Within r²SCAN, electron self-trapping in N3Sr2Ta in C2/c is found to have a trapping energy of 0.22 eV, a level below conduction band of 0.98 eV, a distortion energy of 0.76 eV and a hopping barrier of 0.10 eV. Within r²SCAN, electron self-trapping in Mg2SSe2Zn in Cmc2_1 (remark: no self-trapped carrier was found) is found to have a trapping energy of 0.00 eV.